Computed values

crystal & space group & case & functional & remark & net magnetic moment μ [Bohr magnetons per atom] \\
\hline
Zn4Cr & I4/m, tetragonal & (110) surface, 12.6 Å film & HSE12s & - & 0.80 \\
PdCo4Fe5 & P4/m, tetragonal & - & HSE06 & - & 2.45 \\
Cd12Gd3La & P-6m2, hexagonal & - & HSE06 & - & 1.39 \\
Rh4Ru4Mn4Si3Ge & P-43m, cubic & - & r²SCAN & - & 1.02 \\
Fe3B2 & Immm, orthorhombic & - & PBEsol & - & 1.01 \\
FeRuLa2Si4 & Amm2, orthorhombic & (010) surface, 8.4 Å film & HSE06 & - & 0.21 \\
Co3FeScZr3 & C2/c, monoclinic & - & PBEsol & doubtful: it relaxed to a cell whose proportions differ from the given one's by over 8% & 0.25 \\
Co4VTi3 & P4/mmm, tetragonal & (110) surface, 4.1 Å film & r²SCAN & doubtful & 0.07 \\
Ga8Co4RuFe & P4/mmm, tetragonal & - & r²SCAN & doubtful & 0.06 \\
Co5MnTi4 & P4/mmm, tetragonal & (110) surface, 6.2 Å film & PBEsol & - & 0.43 \\
BaMnAs2O8 & C2/m & - & OFR2 & not the ground state & 0.25 \\
TaRuFeAl & F-43m & (110) surface, 4.2 Å film & r²SCAN & - & 0.43 \\